DFT results

Calculations on bis(ethylbenzene)molybdenum adsorbed on TiN(111) capped by 1 ML O in the next-layer N positions, with one in three O bearing H (1.62 nm² cell) with r2SCAN+rVV10 yield a shortest hydrogen–oxygen distance, from the molecule to the surface of 2.11 Å and a total Bader charge of the adsorbed molecule of 0.24 e.
With r2SCAN+rVV10, we obtain for (cyclopentadienyl)tris(dimethylamido)zirconium adsorbed on a full inhibitor layer of (dimethylamino)trimethylsilane (bound by SiMe3(NMe2) + H* → SiC3H9* + C2H7N; 2.8 per nm²), less one molecule per cell, on a-SiO2 (4.1 OH/nm²) (1.45 nm² cell) (remark: one patch of a glass that a learned potential made; the slab has a lower form) a shortest hydrogen–oxygen distance, from the molecule to the surface of 2.23 Å, a z(Zr, precursor) − z(top heavy atom, undisturbed layer) of 2.0 Å and a total Bader charge of the adsorbed molecule of 0.01 e.